{"formula": "Sc2Sn3N4", "sg": "R3m", "xc": "r2SCAN+rVV10", "enthalpy of formation [eV atom⁻¹]": -0.91}